Ti substituting for W at the (211) twin boundary in C11b WSi2, one solute atom per 0.85 nm² by RPBE (remark: not checked against measurements) -> impurity segregation energy at the most favourable site with respect to a substitutional lattice site in bulk WSi2 (negative = exothermic) -0.36 eV
zinc-blende InAs [F-43m], Sb on As's site, neutral, 1e20 defects/cm³ by PBEsol (partly with r²SCAN force constants) + T-matrix and Boltzmann transport (remark: the same calculation in r2SCAN missed its lab check; the host's gap nearly or wholly closes in this functional) -> lattice thermal conductivity κL at 300 K for a boundary mean free path of 20 nm 2.93 W m-1 K-1, lattice thermal conductivity κL at 300 K for a boundary mean free path of 100 nm 5.99 W m-1 K-1, lattice thermal conductivity κL at 300 K for a boundary mean free path of 1000 nm 11.4 W m-1 K-1
gas-phase reaction NbBr2 → NbBr + Br by ωB97M(2)//PBE0-D3(BJ) (remark: not checked against measurements) -> bond dissociation enthalpy at 298 K 437.2 kJ/mol
O vacancy decorated with two H atoms in amorphous InGaZnO4 quenched at 270 K/ps, avg. over sites by DD-PBE0 (remark: a learned potential made the glass; not checked against measurements; a larger cell would probably lower r2SCAN's barrier at some sites) -> lowest single-step barrier for H2 formation from two metal-bound H atoms in charge state 0 1.75 eV
θ-Al2O3, v_Al, charge -1, spin 1, on the Al site with 4 O at a mean 1.77 Å, about C2h symmetry, nucleus: Al with 4 O at 1.73 to 1.80 Å, 3.2 Å from the atom with the most spin, mean of 2 alike by r²SCAN on HSE06 geometries -> Voronoi spin population of the atom -0.001 electrons
amorphous Ga2O3 (a-Ga2O3), O atom (bonded to 3 Ga at 1.82 to 1.86 Å), quenched, defect-free, sample ID 3 by r²SCAN with semicore states (remark: such values missed their lab check; a learned potential made the glass) -> ¹⁷O quadrupolar coupling constant C_Q 4.93 MHz
monolayer HfSe2 on a polar monolayer of α-In2Se3-type In2S3, 1×1 on 1×1 cells, the polar layer strained to fit, the polar layer's dipole away from HfSe2, which lies on its sixfold side by rev-vdW-DF2 (remark: not checked against measurements; rough, as the gap is nearly or fully closed) -> energy of the valence band top measured from the vacuum level above -5.673 eV, conduction band minimum relative to the top vacuum level -5.620 eV
OSG network (SiCOH) of composition Si32C16O48H32 whose bridging units are 25% CH2, reaction Si-O + NH3 → Si-NH2 + H-O of one molecule with one Si-O bond, lowest-lying among such bonds considered by rev-vdW-DF2 on r²SCAN+rVV10 geometries (remark: barely checked against measurements; the glass is a bond-switching model; probably about 0.2 eV too low, to judge by coupled cluster on molecules) -> barrier height ΔE‡ relative to the infinitely separated molecule and glass 0.99 eV